cubic zinc niobium nitride (Zn$_7$Nb$_2$N$_8$) (F$\bar{4}$3m, No. 216) by r²SCAN => ρ 6.09 g/cc, decomposition energy ΔE$_d$ (compound minus competing phases) 45 meV atom⁻¹, cohesive energy per atom 4.02 eV/atom
Cs2CaBr4 (I4/mmm) by HSE06 => theoretical band gap 5.61 eV
monoclinic mercury niobium vanadium oxide (HgNbVO$_6$) (C2/m, No. 12) by r2SCAN, of the electrons alone => double refraction 0.064, index of refraction 2.198
tetragonal strontium lanthanum niobium oxide (SrLaNbO$_4$) (I4mm, No. 107) by r2SCAN+rVV10 => majority-minus-minority spin polarisation of the current 0.0 %, v$_F$ (rms) 4.30 10⁵ m/s, smallest principal value of the plasma frequency tensor 0.90 eV, resistivity–mean free path product 35.4 10⁻¹⁶ Ω m², minimum ρλ over the transport axes 25.0 10⁻¹⁶ Ω m², ρ$_{0λ}$ along the worst transport axis 205.2 10⁻¹⁶ Ω m²
trigonal beryllium tin arsenide (Be$_2$SnAs$_2$) (P$\bar{3}$m1, No. 164) by HSE06 => formation energy -0.03 eV/atom
monoclinic tungsten sulfide (WS$_4$) (C2, No. 5) by r2SCAN+D4 => electron effective mass 0.46 mₑ
orthorhombic AlInO$_4$Si (Pna2$_1$, No. 33) by r²SCAN => V/N 15.2 Å³ per atom
rhombohedral Br$_6$SbY (R3, No. 146) by DD-RSH-CAM with spin-orbit coupling => theoretical smallest vertical gap relative to the band gap E$_g$, both from DD-RSH-CAM 0.06 eV